DFT results

Crystal  Space group  Case  Method  Remark  Result
Ga2NP(11-20)  #156  7.0 Å thick  DFT (PBE)  -  ionisation energy 5.32 eV
Sn3SiC4  #215  neutral Si vacancy defect, supercell of 32 atoms  DFT (PBE)  doubtful: the moment doesn't fit the electron count, so bands are partly filled on this k-mesh  total magnetic moment per cell 2.889 μ_B; highest spin moment of any atom 0.661 μ_B
MnZrO3  R3c  -  DFT (PBE)  -  lattice constant a 5.405 Å; c 14.59 Å
ZrGeO4  I41/a  -  HSE06@PBE  -  theoretical minimum direct energy gap 6.004 eV